{"formula": "rhombohedral Mn2Pb3Se2Te3", "sg": "R3m", "xc": "hybrid DFT (HSE06)", "remark": "not the ground state", "largest spin moment on one atom [μB]": 4.726}
{"formula": "monoclinic MgMn2O3", "sg": "C2/m", "xc": "optB88-vdW", "largest spin moment on one atom [μB]": 4.274}
{"formula": "monoclinic NiAlF6", "sg": "C2/m", "xc": "DFT (r2SCAN)", "largest spin moment on one atom [μB]": 0.921}
{"formula": "monoclinic HfVSi2O7", "sg": "C2", "xc": "hybrid DFT (HSE06)", "largest spin moment on one atom [μB]": 2.436}